{"formula": "W5S6Se4", "sg": "Cm", "case": "-2.4% biaxial strain in the (001) plane, other dimensions held", "xc": "r2SCAN+D3(BJ)", "remark": "doubtful", "electron band mass [mₑ]": 0.50}
{"formula": "cobalt metaphosphate", "sg": "#136", "xc": "PBE+U", "electron band mass [mₑ]": 0.44}
{"formula": "MgZnTi2O6", "sg": "Cm", "xc": "DFT (PBE)", "electron band mass [mₑ]": 1.57}
{"formula": "YNbO4", "sg": "P21", "case": "-1% biaxial strain in the (001) plane", "xc": "r2SCAN meta-GGA", "electron band mass [mₑ]": 1.73}
{"formula": "GaInSeTe", "case": "sheet, +1.2% biaxial strain in its plane", "xc": "DFT (PBE)", "electron band mass [mₑ]": 0.16}
{"formula": "lithium metasilicate", "sg": "#36", "xc": "rev-vdW-DF2", "electron band mass [mₑ]": 0.54}
{"formula": "gallium germanium telluride", "case": "sheet", "xc": "DFT (PBE)", "electron band mass [mₑ]": 0.05}
{"formula": "In2Na2GeS6", "sg": "#9", "case": "+0.75% uniaxial strain along [100]", "xc": "DFT-LDA", "electron band mass [mₑ]": 0.27}
{"formula": "K2NiF4-type MnSr2O4", "case": "+2.25% shear strain between [100] and [001]", "xc": "DFT-LDA", "remark": "doubtful", "electron band mass [mₑ]": 0.40}
{"formula": "Al2S2Te", "sg": "#109", "case": "on the lattice of Ga2S2Te", "xc": "TPSS", "electron band mass [mₑ]": 0.60}
{"formula": "SiGeO4", "sg": "#216", "xc": "DFT (PBEsol)", "electron band mass [mₑ]": 0.48}
{"formula": "antimony selenide", "sg": "#62", "case": "+2% uniaxial strain along [010]", "experimental value": "unstrained Sb2Se3 (Pnma): electron mass = 2.2 m_e", "xc": "DFT-LDA", "remark": "doubtful", "electron band mass [mₑ]": 0.26}
{"formula": "Al2LuScO6", "sg": "#164", "xc": "DFT (PBE)", "electron band mass [mₑ]": 0.41}
{"formula": "Cu8O2SeS", "sg": "#216", "case": "-1% biaxial strain in the (001) plane", "xc": "DFT (PBEsol)", "electron band mass [mₑ]": 0.21}
{"formula": "β-Zr2N2S", "xc": "DFT (PBEsol)", "electron band mass [mₑ]": 0.42}
{"formula": "senarmontite (antimony trioxide)", "case": "-0.5% biaxial strain in the (001) plane", "xc": "r2SCAN+D4", "electron band mass [mₑ]": 0.56}
{"formula": "ZrHfPb2O6", "sg": "#160", "case": "+0.5% uniaxial strain along [11-20]", "xc": "DFT (PBE)", "remark": "doubtful", "electron band mass [mₑ]": 0.34}
{"formula": "TiSnPb2O6", "sg": "#99", "xc": "LAK", "electron band mass [mₑ]": 0.54}
{"formula": "GeSi2O6", "sg": "C222", "case": "-1% uniaxial strain along [100]", "xc": "GLLB-SC", "electron band mass [mₑ]": 0.59}
{"formula": "AgLi5O2S", "sg": "#123", "case": "+1.5% uniaxial strain along [100], other dimensions held", "xc": "r2SCAN meta-GGA", "remark": "doubtful", "electron band mass [mₑ]": 0.82}
{"formula": "Pb2ZrSnO6", "sg": "P4mm", "case": "-1.2% uniaxial strain along [001]", "xc": "DFT (PBEsol)", "electron band mass [mₑ]": 0.34}
{"formula": "AlGa2Sc3N6", "sg": "#156", "case": "+3% biaxial strain in the (0001) plane", "xc": "DFT (PBE)", "electron band mass [mₑ]": 0.25}
{"formula": "ScNbO4", "sg": "Pmc21", "xc": "DFT (PBE)", "electron band mass [mₑ]": 2.75}
{"formula": "Al2PAs", "sg": "#160", "xc": "DFT (PBE)", "electron band mass [mₑ]": 0.32}
{"formula": "B6AsSb5", "sg": "#156", "xc": "DFT-LDA", "electron band mass [mₑ]": 0.31}
{"formula": "ZnPt3O6", "sg": "#65", "xc": "AM05", "remark": "doubtful: the gap is so narrow that the bands may be inverted", "electron band mass [mₑ]": 1.32}
{"formula": "double perovskite LiSr2ReO6", "sg": "Fm-3m", "xc": "DFT (PBEsol)", "remark": "doubtful: the pseudopotential, basis or grid may have caused an error", "electron band mass [mₑ]": 0.86}
{"formula": "Al2GeSiO7", "sg": "#8", "xc": "DFT (PBEsol)", "electron band mass [mₑ]": 0.44}
{"formula": "PbWO5", "sg": "Pm", "case": "on the lattice of HfWO5", "xc": "mBJ", "electron band mass [mₑ]": 0.54}
{"formula": "La3Si2N3O4", "sg": "Immm", "case": "+2.25% biaxial strain in the (001) plane, other dimensions held", "xc": "DFT (PBE)", "electron band mass [mₑ]": 0.48}
{"formula": "hafnium germanate", "sg": "#65", "xc": "DFT (PBEsol)", "electron band mass [mₑ]": 0.34}
{"formula": "GeSiN2O", "sg": "#4", "xc": "DFT (PBE)", "electron band mass [mₑ]": 0.42}